DFT results

r²SCAN+rVV10 predicts that the indium gallium arsenide In$_2$GaAs$_3$ in I-4m2 has a mean Bader atomic volume of indium of 22.9 Å^3, a mean Bader atomic volume of gallium of 17.4 Å^3 and a mean Bader atomic volume of arsenic of 31.3 Å^3.
r2SCAN predicts that Pd$_3$Zn$_2$Al intermetallic in Cmmm has a mean Bader atomic volume of palladium of 18.4 Å^3, a mean Bader atomic volume of zinc of 11.3 Å^3 and a mean Bader atomic volume of aluminum of 6.2 Å^3.
r2SCAN gives YRh$_6$Ga$_5$ intermetallic in Cmmm a mean Bader atomic volume of yttrium of 12.3 Å^3, a mean Bader atomic volume of rhodium of 17.2 Å^3 and a mean Bader atomic volume of gallium of 11.7 Å^3.
r2SCAN predicts that the cesium lithium bismuth oxide CsLi$_6$BiO$_6$ in R-3m has a mean Bader atomic volume of cesium of 27.6 Å^3, a mean Bader atomic volume of lithium of 3.0 Å^3, a mean Bader atomic volume of bismuth of 12.9 Å^3 and a mean Bader atomic volume of oxygen of 16.2 Å^3.